Calculations on tetragonal cesium iron bromide Cs$_3$FeBr$_5$ [#140] with r2SCAN meta-GGA yield an E$_{form}$ of -1.6 eV per atom.
Calculations on tetragonal lead zirconium oxide PbZrO$_4$ [#88] with r2SCAN+rVV10 yield an E$_{form}$ of -2.4 eV per atom.
With DFT (PBEsol), we obtain for orthorhombic scandium ruthenium silicide ScRuSi [#62] an E$_{form}$ of -0.9 eV per atom.
Calculations on tetragonal As3 Se1 Zr2 [#99] with r2SCAN meta-GGA yield an E$_{form}$ of -1.1 eV per atom.
With r2SCAN meta-GGA, we obtain for cubic manganese telluride MnTe [#216] an E$_{form}$ of -0.6 eV per atom. As measured, MnTe (P63/mmc) has a formation enthalpy of -26.6 kcal/mol (298 K, calorimetry).
With r2SCAN meta-GGA, we obtain for Nb4NiSi [P4/mcc] an E$_{form}$ of -0.4 eV per atom.
Calculations on La4PtIn12 [Im-3m] with r2SCAN meta-GGA yield an E$_{form}$ of -0.6 eV per atom.
With r2SCAN+rVV10, we obtain for rhombohedral rubidium magnesium phosphide RbMg$_4$P$_3$ [#166] an E$_{form}$ of -0.8 eV per atom.